First-principles data

formula; symmetry; case; functional; remark; result; measured
SnGeO4; I41/a; -; HSE06@PBE; -; calculated minimum direct band gap 3.047 eV; -
Ge2Si(001); C2/c; 16.2 Å film with H-terminated surfaces; DFT (PBEsol); -; E_vac − E_VBM 4.44 eV; -
NiAsSe3; C2/m; -; r²SCAN+rVV10; -; DOS near E_F (about ±0.4 eV) 0.527 states/eV per atom; -
SnGe; Imm2; -; DFT (PBE); doubtful; DOS near E_F (about ±0.2 eV) 0.060 states/eV per atom; -
Pt3SSe5; P3m1; phosphorus substituting for sulfur, 1 out of 4; PBE+D3(BJ); -; substitution energy 0.22 eV; -
Mo3Al8; C2/m; neutral Al vacancy (site 1 of 4), 33-atom cell; DFT (PBEsol); -; DOS near E_F (about ±0.4 eV) 0.368 states/eV per atom; -
Mg4SSe2Te; Cm; neutral lithium interstitial defect, supercell size: 32 atoms, reference: pure elements; DFT (r2SCAN); doubtful; E_f 0.72 eV; -
Nb3TaN4; Imm2; -; DFT (PBEsol); -; DOS near E_F (about ±0.2 eV) 0.197 states/eV per atom; -
Ga3InTe2Se2; P3m1; neutral antisite indium on the gallium sublattice (next to 1 Ga and 3 Te), 32-site supercell; hybrid DFT (HSE06); doubtful: the step to a band edge, which was taken from another method's bands, may not hold here; "calculated widest band gap in the vicinity of the Fermi level 0.454 eV; calculated E_LUMO − E_HOMO 0.454 eV"; -
PdCo2(11-20); P-3m1; 3.8 Å slab; DFT (PBEsol); -; work function φ 4.67 eV; -
w-boron nitride(10-10); P63mc; 15.5 Å slab; DFT (PBE); -; calculated bandgap energy 3.85 eV; bulk BN (hexagonal, P63/mmc): band gap = 6.4 eV (approximate)
CoMoTi; Ima2; zinc substituting for cobalt, 1 out of 8; DFT (r2SCAN); -; DOS near E_F (about ±0.4 eV) 0.990 states/eV per atom; -
Co2Fe; -; (001) film, t_film ≈ 8 Å, surface ∥ parent {0001}_hex, Ru replacing the outermost Fe; DFT (r2SCAN); -; magnetic moment 1.72 μB/atom; -
Ag2Au(10-11); P-3m1; 12.0 Å slab; EAM (force field); -; surface formation energy 0.91 J m⁻²; -
gallium(III) selenide; -; (010) film, approx. thickness 12 Å, S instead of the outermost Se; HSE06@PBE; -; calculated minimum direct band gap 2.277 eV; -
CuZrSiAs(100); P4/nmm; 5.5 Å slab; DFT (LDA); -; DOS near E_F (about ±0.2 eV) 0.700 states/eV per atom; -
BiCdCaF; P4/nmm; tellurium substituting for bismuth, 1 out of 8; DFT (PBEsol); -; substitution energy -0.23 eV; -
AuCu3-type lanthanum tristannide; -; strontium substituting for lanthanum, 1 out of 8; DFT (r2SCAN); -; "lattice constant a 4.807 Å; ⟨d_NN⟩ (dopant site, 12-fold coordination) 3.402 Å; relative change in volume per atom 0.331 %"; -
Te6O11Br2; Cmcm; Al substituting for Te (3-fold site), 1 in 12; r²SCAN+D3(BJ); -; "total spin moment per cell 0.998 μB; maximum local spin moment 0.110 μB"; -
AlMoB MAB phase; Cmcm; chlorine substituting for boron, 1 out of 10; DFT (PBEsol); -; DOS near E_F (about ±0.4 eV) 0.272 states/eV per atom; -
TiZrHf2N4; P2/m; oxygen substituting for nitrogen (next to 3 Hf, 2 Ti and 1 Zr), 12.5% O-doped; DFT (PBEsol); -; DOS near E_F (about ±0.4 eV) 0.332 states/eV per atom; -
ZnMgSSe(11-20); P3m1; 12.1 Å slab; DFT (PBE); -; electron affinity 3.68 eV; -
NbLi4KO5; P-1; -; SevenNet-0 (machine-learned potential); -; average volume per atom 11.5 A^3/atom; -
HgP4(010); P21/c; 15.6 Å slab; DFT (LDA); doubtful: it includes the strain energy of another functional's geometry; surface formation energy 0.74 J m⁻²; -
GaInP2(11-20); P3m1; 8.0 Å slab; DFT (r2SCAN); -; "mean nearest-neighbour (NN) spacing 2.379 Å; separation of the film's two opposite outermost atomic planes 6.661 Å; closest atom–atom distance 2.300 Å"; -
Ga2TeSe; P63mc; sulfur substituting for selenium, 1 out of 8; r²SCAN+D3(BJ); -; "lattice constant a 3.911 Å; lattice parameter c 16.56 Å; ⟨d_NN⟩ (dopant site, 3-fold coordination) 2.410 Å; relative change in volume per atom -0.646 %"; -
B6As; R-3m; (10-11) surface, 9.7 Å film; hybrid DFT (HSE06); doubtful: the step to a band edge, which was taken from another method's bands, may not hold here; calculated bandgap energy 0.75 eV; bulk B6As (R-3m): band gap = 3.2 eV
Mn3Sn; P63/mmc; -; DFT (PBE); -; magnetic moment 1.30 μB/atom; -
TaSiC2; P-4m2; -; PET-OMat-S (machine-learned potential); -; average volume per atom 12.4 A^3/atom; -
Ti4C3N; R-3m; -; BLYP; -; DOS near E_F (about ±0.4 eV) 0.218 states/eV per atom; -
CdPbSeTe; R3m; phosphorus substituting for tellurium, at a (0001) biaxial strain of +3% (ordered structure's axes), site fraction 1/7; DFT (PBE); doubtful: it includes the strain energy of another functional's geometry; substitution energy 1.27 eV; -
CdAl; R-3m; (10-10) surface, 3.4 Å film; DFT (PBE); doubtful: it includes the strain energy of another functional's geometry; surface formation energy 0.55 J m⁻²; -